| Formula | Space group | System | Theory | Result |
|---|---|---|---|---|
| ordered MgS₀.₅Se₀.₂₅Te₀.₂₅ | R3m | - | DFT (PBEsol) | directional harmonic mean hole mass ⟨1/mh*⟩⁻¹ 0.458 m₀ |
| gold(I) chloride | P4₂/ncm | - | MACE-MPA-0+D3(BJ) (machine-learned potential) | volume 25.5 Å³ per atom |
| W2MoS9 | Cmmm | at 4.5 GPa | DFT (PBE) | calculated energy band gap 0.00 eV |
| NbO₈Rb₃ | I-42m | biaxially strained by -1.5% in the (100) plane | HSE06@PBE | calculated minimum direct energy gap 5.368 eV |
| boron nitride | Fmm2 | uniaxial [001] strain of -2% | GFN1-xTB (tight binding) | lowest zone-center optical phonon frequency (negative if imaginary) 626.1 cm^-1 |
| ordered AlTe₀.₅Se₀.₅ | R3m | - | PBE+D3(BJ) | volume 27.4 Å³ per atom |
| AlCoNi | P3m1 | - | revTPSS | magnetic moment 0.51 μ_B/atom |
| Sr2PbTiO6 | P4mm | +4.5% shear strain between [110] and [001] | DFT (PBE) | directional harmonic mean hole mass ⟨1/mh*⟩⁻¹ 1.556 m₀; total energy per atom referenced to zero strain 3.139 meV atom⁻¹; shear stress τ 1.512 GPa |